DFT results

At the PET-OMat-S (machine-learned potential) level, a neutral gold vacancy defect in L12 Cu3Au (32-atom supercell, Au-rich conditions) shows a formation energy of 1.56 eV.
According to r²SCAN, the (100) surface of TaNi3 (Pmmn) (6.4 Å film) has a density of states within about 0.2 eV of the Fermi level of 0.440 states/eV per atom.